| Crystal | lab value | Functional | Remark | Result |
|---|---|---|---|---|
| Pnnm Pd2B(101) on P63mc ZnO(11-20) | - | r2SCAN+rVV10 | - | shortest distance across 2.20 Å; interface dipole -0.01 eV |
| 3C-SiC covered by a-MgO | the interface of MgO with SiC (4H): conduction band offset = 0.92 eV (in size, 8 degree miscut substrate, photoemission), valence band offset = 3.65 eV (in size, 8 degree miscut substrate, photoemission) | r2SCAN with hybrid band edges | a learned potential made the glass; this method failed its lab check | electron barrier 2.566 eV; hole barrier 0.873 eV |
| bismuth tantalate (010)/aluminum nitride (11-20) stack | - | r2SCAN+rVV10 with HSE06 band edges | - | valence offset (film less substrate) -1.35 eV; conduction offset (film less substrate) -2.79 eV |
| Ag2BaGeS4 (001)/Ba2ZrO4 (001) stack | - | r2SCAN+rVV10 with HSE06 band edges | - | valence offset (film less substrate) 0.94 eV; conduction offset (film less substrate) -2.04 eV |